First-principles data

1. CsNdTe4 (P4/nbm): r2SCAN+rVV10 density 5.71 g/cm³, energy above competing phases 1 meV/atom
2. TaSiAs (P4/nmm), along: 0 0 1: DFT-r2SCAN ideal tensile strength 13.5 GPa, tensile strain at the peak stress 10 %
3. Pt-covered Os(0001) strained by −2% at a temperature of 250 °C and a pressure of 10000 Pa: RPBE lowest exchange energy with the second layer 1.21 eV, barrier of O + H 0.77 eV, barrier of OH + H 0.32 eV
4. MgZn2-type Cu₂Cd: DFT-r2SCAN density 9.29 g/cm³, energy above competing phases 8 meV/atom, cohesive energy 2.95 eV/atom, states at Fermi level 0.34 per eV per atom
5. TiO(SO₄) (C2/c, #15): r2SCAN+rVV10 density 3.11 g/cm³, energy above competing phases 39 meV/atom, cohesive energy 5.41 eV/atom; vs experiment: TiO(SO4) (orthorhombic, Pmn21): density = 2.96 g/cm³
6. LaAuSi (I41md): DFT-r2SCAN density 8.62 g/cm³, energy above competing phases 18 meV/atom, cohesive energy 4.92 eV/atom, states at Fermi level 0.67 per eV per atom
7. LaEuAl₄ (F4̄3m, #216): DFT-r2SCAN density 5.02 g/cm³, energy above competing phases -4 meV/atom, cohesive energy 3.91 eV/atom, states at Fermi level 0.52 per eV per atom
8. RbAu(IO₃)₄ (C2, #5): DFT-r2SCAN density 5.42 g/cm³, cohesive energy 2.86 eV/atom
9. WOS₂ (P42₁2, #90): r2SCAN+D4 formation energy -1.06 eV per atom
10. W₂SCl₂ (Cmcm, #63): DFT-HSE06 calculated least direct gap 2.06 eV
11. BaBe₃O₄ (P6̄2c, #190): r2SCAN+rVV10 formation energy -2.99 eV per atom
12. CePtGa2 (Cmcm): DFT-r2SCAN volume 19.3 Å³ per atom
13. LiPdTe (F4̄3m, #216): r2SCAN+rVV10 magnetic moment 0.00 μB per atom
14. ZrSeS (P2/m): r2SCAN+rVV10 volume 23.9 Å³ per atom
15. SrV₂O₆ (C2/m, #12), (010) facet: r2SCAN+rVV10 surface energy 0.65 J/m²
16. Ta2In2C (P-3m1): DFT-r2SCAN magnetic moment 0.00 μB per atom
17. CsTh3Sb4 (R-3m), (0001) surface: DFT-PBE surface energy 0.29 J/m²
18. HfO2: monoclinic HfO2 with 1 Ag, 2 N and 1 H added, and 3 O removed, structure c9ef6b: our DFT code (PBEsol) energy from the start 0.85 eV
19. SrCuSb (P6₃/mmc, #194): r2SCAN+rVV10 density 5.88 g/cm³, energy above competing phases -56 meV/atom, cohesive energy 3.79 eV/atom
20. Mg3Ni2Rh2Sn5 (R3m): DFT-r2SCAN volume 19.7 Å³ per atom
21. As-doped Al₆Ga₃₀N₃₆: VASP (PBE+U) level above the valence edge 0.3157 eV, barrier to hole capture 0.00439 eV, DLTS peak temperature 150 K, luminescence energy 3.06 eV
22. O-bridged dimer HO-Si-O-Si-H: DFT-PBE strain and crowding energy -0.09 eV per dimer, ionisation energy 4.60 eV
23. SiC: 4H-SiC with 3 C and 1 O added, and 2 Si removed, structure f20b2d: our DFT code (PBEsol) energy from the start 0.31 eV
24. NdCuO2 (P63/mmc), face: (1 0 4): a learned potential, on slabs that it relaxed and DFT didn't mean surface energy of the equilibrium shape, from slabs that a learned potential relaxed and DFT didn't 0.95 J/m², share of the equilibrium shape on its main form of face, from slabs that a learned potential relaxed and DFT didn't 75 %, flatness of the equilibrium shape, from slabs that a learned potential relaxed and DFT didn't 1, elongation of the equilibrium shape, from slabs that a learned potential relaxed and DFT didn't 1.82, sphericity of the equilibrium shape, from slabs that a learned potential relaxed and DFT didn't 0.83, share of the equilibrium shape on {104}, from slabs that a learned potential relaxed and DFT didn't 2 %